DFT results

* K2MnFeC6N6 (Fm-3m): mBEEF maximum atom-resolved spin moment 4.531 μ_B